Computed values

Zr2Mo2SiGe (space group P21/m)
functional: HSE06
remark: doubtful: it includes the strain energy of another functional's geometry
excess enthalpy over a mechanical mixture of Pnma ZrMoSi and Pnma ZrMoGe: -0.689 meV atom⁻¹